Formula  Case  Functional  Remark  log10 of the uptake rate ratio of Cu(111) to ZrO2 at 150 °C  log10 of the uptake rate ratio of Cu(111) to ZrO2 at 250 °C  log10 of the uptake rate ratio of Cu(111) to ZrO2 at 350 °C
uncovered Cu(111) compared with hydroxyl-covered monoclinic ZrO2(-111), bridging OH density 4.5 nm⁻²  initial uptake of tetrakis(ethylmethylamido)hafnium with no inhibitor, precursor partial pressure 10 Pa  transition-state theory on rev-vdW-DF2//r2SCAN+rVV10 (no better than guessing on published processes)  this method missed its lab check on sticking probabilities; first steps on ideal surfaces, not a film's selectivity; this approach missed its lab check on selectivity; uptake on Cu(111) may be too high; uptake on ZrO2 may be too high  0.0  -0.4  -1.5